DFT results

crystal; symmetry; system; functional; result
monoclinic lithium zirconium oxide; C2/c; +1.5% biaxial strain parallel to (001); rigid-ion Morse (force field); "elastic strain energy 2.783 meV/atom; average in-plane normal stress (+ tensile, − compressive) 2.816 GPa"
TiSiO4; Cmmm; +1.6% uniaxial strain along [100]; MACE-MPA-0 (machine-learned potential); "elastic strain energy 2.962 meV/atom; stress along the uniaxial loading direction (positive for tension) 6.338 GPa"